- SrCaFeGeO6 [F-43m], on the lattice of SrCaFeSnO6: LDA+U magnetic moment per atom 0.5 μ_B/atom
- Fe₆In₂SnPb₃ [Imm2, orthorhombic], at a pressure of 9 GPa: GGA-PBEsol (remark: not the ground state; doubtful: a reported test of magnetic order or of stability may not show what is said of it) magnetic moment per atom 0.8 μ_B/atom
- MnPt2Al [Cmmm], +2% biaxial strain in the (010) plane: HSE (remark: not the ground state) magnetic moment per atom 1.2 μ_B/atom
- VFeCoGa [F4̄3m, cubic], uniaxial strain ε = -1.6% along [001]: MS1 magnetic moment per atom 0.2 μ_B/atom
- Y₂FeC₂ [C2/m, monoclinic], FM spin arrangement: TM magnetic moment per atom 0.2 μ_B/atom
- Ni₂RuTaO₆ [R3, rhombohedral]: HSE magnetic moment per atom 0.1 μ_B/atom
- CoPt₂Ni [P4/mmm, tetragonal]: PBEsol+SOC magnetic moment per atom 0.8 μ_B/atom
- HfFeNi₆ [P4/mmm, tetragonal], uniaxial strain ε = -1% along [001]: GGA-PBEsol magnetic moment per atom 0.6 μ_B/atom